Computed values

compound, symmetry, system, method, result, lab value
AcGeSn, Cmcm, -, r²SCAN, volume 30 Å³ per atom, -
AlK3O6Sb2, P-3m1, -, r²SCAN, density 4.15 g/cm³; cohesive energy 4.28 eV/atom, -
ScCuSi, P63/mmc, -, r²SCAN, volume 16 Å³ per atom, -
AlLa2O6Rh, R-3, temperature: 300, Boltzmann equation in PET-MAD (on a structure that the potential relaxed and DFT didn't), "mean lattice thermal conductivity at 300 K by the Boltzmann equation in a learned potential 2.70 W/(m K); lattice thermal conductivity in its best direction at 300 K by the Boltzmann equation in a learned potential 3.30 W/(m K); lattice thermal conductivity in its worst direction at 300 K by the Boltzmann equation in a learned potential 2.40 W/(m K); ratio of the best direction's lattice thermal conductivity to the worst's at 300 K by the Boltzmann equation in a learned potential 1.39; mean lattice thermal conductivity with one isotope of each element at 300 K by the Boltzmann equation in a learned potential 2.70 W/(m K); mean width of the phonons, as a share of their frequency, at 300 K by the Boltzmann equation in a learned potential 3.7 %", -
As2CaHfPt2, P63/mmc, -, linear response in r²SCAN, electron-phonon coupling λ 0.48, -
gamma-disodium tetrafluoroberyllate, Pnma, -, r²SCAN+rVV10, density 2.58 g/cm³; energy above competing phases -25 meV/atom; cohesive energy 4.66 eV/atom, density 2.48 g/cm³ (γ (orthorhombic))
RhZn, Pm-3m, -, r²SCAN, density 10.50 g/cm³; energy above competing phases -41 meV/atom; cohesive energy 3.89 eV/atom; states at Fermi level 0.47 per eV per atom, -
Rb2TlAsF6, Fm-3m, -, r²SCAN+rVV10, formation energy -2.4 eV per atom, -
Br6CeK2, P-31m, -, r²SCAN+rVV10, volume 38 Å³ per atom, -
Pt5Th3, P-62m, -, "r²SCAN, from the Fermi surface", mean plasma frequency 3.42 eV, -
Au2Ca2O8Sr3, Fmmm, -, HSE06, calculated band gap 3.0 eV, -
F4NaNbO, Cc, -, r²SCAN+rVV10, volume 15 Å³ per atom, -
LiMg3Sr2, P63/mmc, -, GGA-PBE, formation energy -0.1 eV per atom, -
Sr3MgGe2O8, P21/c, -, r²SCAN, mean electron effective mass 0.44 electron masses, -
AsCu2Li4Sb, I-42d, -, r²SCAN, volume 14 Å³ per atom, -
CsCl-type LaTl, -, -, r²SCAN, resistivity at 300 K 56 μΩ cm, -